orthorhombic La2AcNi6B6C3 in Fmmm, (111) slab, spin-unpolarized by r2SCAN → work function φ 3.0 eV
tetragonal Zr3Co39Ga38 in P4/m by r2SCAN (remark: the magnetic order is undecided) → total magnetic moment per atom 0.1 Bohr magnetons per atom
defect chalcopyrite ZnAl2Se4, (102) slab by r2SCAN+rVV10 → specific surface energy 0.8 J/m²
trigonal Y2CICl in P3m1 by rev-vdW-DF2 → cell volume per atom 24 Å^3/atom
monoclinic Al5H6C3(PO4)5 in P21 by HSE06 → total magnetic moment per atom 0.0 Bohr magnetons per atom
TiMoN2 in P-6m2 by r2SCAN → K0 325 GPa
cubic Si in I-43m by HSE06 → calculated minimum direct band gap 2.03 eV [experimental value: Si (Fd-3m): smallest direct gap = 3.43 eV (0 K, at zone centre)]
cubic Sr2Mn2OF6 in Fd-3m by r2SCAN+rVV10 → electron effective mass 0.56 m₀